Calculated properties

Crystal, Space group, Case, Method, Remark, Result, measured
CaMg, Pm-3m, -, BLYP, -, average volume per atom 31.6 Å³/atom, -
AlAs₃Ga₂, No. 119, -, DFT-PBEsol, -, "softest optical mode frequency at q = 0 (negative if unstable) 71.70 1/cm; Tr(κL)/3 at 300 K 30.20 W/m·K; in-plane (⊥ c) lattice thermal conductivity at 300 K 32.54 W/m·K; isotopically pure lattice thermal conductivity κ_pure at 300 K, averaged over x, y and z 30.60 W/m·K", -
NbTiZn₂, No. 123, "ε = +2% along [100], all other strain components zero", WC, -, electronic density of states near the Fermi level (within about 0.2 eV) 0.704 states/eV per atom; Fermi velocity averaged over the Fermi surface 3.693 10⁵ m/s, -
InGaNBi, Pmn21, -, HISS, -, electronic density of states near the Fermi level (within about 0.2 eV) 0.136 states/eV per atom, -
Cu₄PtTa, No. 216, -, HISS, -, calculated Eg 0.00 eV, -
Nb3W2Mo2, R-3m, -, DFT-r2SCAN, -, resistivity ρ at 300 K 5.7 μΩ cm, -
W2C, P-31m, -, DFT-PBEsol, -, enthalpy of formation -0.08 eV atom⁻¹, W2C (P-3m1): formation enthalpy -26.4 kJ/mol (298 K)
As₂CsKMg₂, No. 99, -, DFT-r2SCAN, without LO-TO splitting, ω_max(Γ) 296 1/cm, -